DFT-r2SCAN gives Ba2CaSeO6 (Fm-3m) (at 300 K) a frequency at which the normalised accumulated lattice thermal conductivity reaches 50% of 73 1/cm and a frequency at which the normalised accumulated lattice thermal conductivity reaches 90% of 183 1/cm. DFT-r2SCAN gives Mn3CrS6 (R-3) (at 300 K) a frequency at which the normalised accumulated lattice thermal conductivity reaches 50% of 61 1/cm and a frequency at which the normalised accumulated lattice thermal conductivity reaches 90% of 154 1/cm. DFT-r2SCAN predicts that LiEuP4O12 (C2/c) (at 600 K) has a frequency at which the normalised accumulated lattice thermal conductivity reaches 50% of 52 1/cm and a frequency at which the normalised accumulated lattice thermal conductivity reaches 90% of 511 1/cm. r2SCAN+rVV10 predicts that Cs2Pt3S4 (Fmmm) (at 600 K) has a frequency at which the normalised accumulated lattice thermal conductivity reaches 50% of 51 1/cm and a frequency at which the normalised accumulated lattice thermal conductivity reaches 90% of 148 1/cm. DFT-r2SCAN predicts that double perovskite Sr2HoSbO6 (at 300 K) has a frequency at which the normalised accumulated lattice thermal conductivity reaches 50% of 59 1/cm and a frequency at which the normalised accumulated lattice thermal conductivity reaches 90% of 170 1/cm. DFT-r2SCAN predicts that AgAlGe2O6 (C2/c) (at 300 K) has a frequency at which the normalised accumulated lattice thermal conductivity reaches 50% of 85 1/cm and a frequency at which the normalised accumulated lattice thermal conductivity reaches 90% of 297 1/cm. r2SCAN+rVV10 gives HgBeTe2 (Pmc2_1) (at 300 K) a frequency at which the normalised accumulated lattice thermal conductivity reaches 50% of 25 1/cm and a frequency at which the normalised accumulated lattice thermal conductivity reaches 90% of 90 1/cm. DFT-r2SCAN gives MnGaGe (P4/nmm) (at 300 K) a frequency at which the normalised accumulated lattice thermal conductivity reaches 50% of 63 1/cm and a frequency at which the normalised accumulated lattice thermal conductivity reaches 90% of 164 1/cm. r2SCAN+rVV10 gives ZrSe2S (P2_1/m) (at 600 K) a frequency at which the normalised accumulated lattice thermal conductivity reaches 50% of 64 1/cm and a frequency at which the normalised accumulated lattice thermal conductivity reaches 90% of 172 1/cm. DFT-r2SCAN gives CuGa2AsS2 (I-4m2) (at 600 K) a frequency at which the normalised accumulated lattice thermal conductivity reaches 50% of 40 1/cm and a frequency at which the normalised accumulated lattice thermal conductivity reaches 90% of 98 1/cm. DFT-r2SCAN predicts that Zn2PdF6 (P-31m) (at 300 K) has a frequency at which the normalised accumulated lattice thermal conductivity reaches 50% of 55 1/cm and a frequency at which the normalised accumulated lattice thermal conductivity reaches 90% of 150 1/cm. DFT-r2SCAN gives MgRuO4 (P2/c) (at 600 K) a frequency at which the normalised accumulated lattice thermal conductivity reaches 50% of 89 1/cm and a frequency at which the normalised accumulated lattice thermal conductivity reaches 90% of 271 1/cm. DFT-r2SCAN predicts that La2Ti2O7 (C2/m) (at 300 K) has a frequency at which the normalised accumulated lattice thermal conductivity reaches 50% of 56 1/cm and a frequency at which the normalised accumulated lattice thermal conductivity reaches 90% of 244 1/cm. DFT-r2SCAN gives Cd3ZnS4 (P-43m) (at 300 K) a frequency at which the normalised accumulated lattice thermal conductivity reaches 50% of 37 1/cm and a frequency at which the normalised accumulated lattice thermal conductivity reaches 90% of 76 1/cm. r2SCAN+U gives Ca2NbMoO6 (P2_1/c) (at 300 K) a frequency at which the normalised accumulated lattice thermal conductivity reaches 50% of 79 1/cm and a frequency at which the normalised accumulated lattice thermal conductivity reaches 90% of 219 1/cm. DFT-r2SCAN gives Li2BeSiO4 (C222_1) (at 600 K) a frequency at which the normalised accumulated lattice thermal conductivity reaches 50% of 92 1/cm and a frequency at which the normalised accumulated lattice thermal conductivity reaches 90% of 269 1/cm.